Simulation summary

r2SCAN predicts that tetragonal Ba2RhO4 in I4/mmm, #139 has an electronic density of states at the Fermi level N(EF) of 0.40 per eV per atom.
r2SCAN gives monoclinic Ba2Sr2Cu3CoO12 in Pm, #6 an electronic density of states at the Fermi level N(EF) of 0.49 per eV per atom.
r2SCAN predicts that tetragonal Sr2Pd3AuAl4 in P-4m2, #115 has an electronic density of states at the Fermi level N(EF) of 0.51 per eV per atom.
r2SCAN predicts that PdAgAuBi in F-43m has an electronic density of states at the Fermi level N(EF) of 0.20 per eV per atom.
r2SCAN gives orthorhombic La2RhAl in Amm2, #38 an electronic density of states at the Fermi level N(EF) of 0.80 per eV per atom.
r2SCAN gives tetragonal Mg5In2Ga in I4/mmm, #139 an electronic density of states at the Fermi level N(EF) of 0.33 per eV per atom.
r2SCAN gives SrZn2GaSi in I4mm an electronic density of states at the Fermi level N(EF) of 0.23 per eV per atom.
r2SCAN predicts that monoclinic VCrC in P2_1/c, #14 has an electronic density of states at the Fermi level N(EF) of 0.42 per eV per atom.
r2SCAN gives orthorhombic Ti5Sn2P2 in Cmce, #64 an electronic density of states at the Fermi level N(EF) of 0.37 per eV per atom.
r2SCAN predicts that hexagonal Ca3RuIn3Sn2 in P-62m, #189 has an electronic density of states at the Fermi level N(EF) of 0.64 per eV per atom.
r2SCAN predicts that monoclinic ordered SrPt3Ge0.5Si0.5 in C2/m, #12 has an electronic density of states at the Fermi level N(EF) of 0.27 per eV per atom.
r2SCAN gives tetragonal MgIr2Al in P4/mmm, #123 an electronic density of states at the Fermi level N(EF) of 0.25 per eV per atom.
r2SCAN gives tetragonal Y5Ni2Pt in I4/mcm, #140 an electronic density of states at the Fermi level N(EF) of 1.00 per eV per atom.
r2SCAN gives cubic K2AgPdF6 in Fm-3m, #225 an electronic density of states at the Fermi level N(EF) of 0.13 per eV per atom.
r2SCAN predicts that HfTiFe2 in Fm-3m has an electronic density of states at the Fermi level N(EF) of 0.16 per eV per atom.
r2SCAN predicts that triclinic Pd3PtIn in P-1, #2 has an electronic density of states at the Fermi level N(EF) of 0.48 per eV per atom.
r2SCAN predicts that monoclinic NiGeP3 in Cc, #9 has an electronic density of states at the Fermi level N(EF) of 0.31 per eV per atom.
r2SCAN predicts that VPd12Au3 in P4/mmm has an electronic density of states at the Fermi level N(EF) of 1.16 per eV per atom.
r2SCAN gives monoclinic MgPd8In2 in C2/m, #12 an electronic density of states at the Fermi level N(EF) of 0.35 per eV per atom.
r2SCAN+U predicts that trigonal Ba3Bi2MnO9 in P-3m1, #164 has an electronic density of states at the Fermi level N(EF) of 0.074 per eV per atom.
r2SCAN predicts that tetragonal ScMgCo in I4mm, #107 has an electronic density of states at the Fermi level N(EF) of 0.44 per eV per atom.
r2SCAN predicts that CaCu3Al2 in P6/mmm has an electronic density of states at the Fermi level N(EF) of 0.35 per eV per atom.
r2SCAN predicts that YInGe2 in P4/mmm has an electronic density of states at the Fermi level N(EF) of 0.45 per eV per atom.
r2SCAN+rVV10 predicts that hexagonal In6SnBi4 in P-6m2, #187 has an electronic density of states at the Fermi level N(EF) of 0.44 per eV per atom.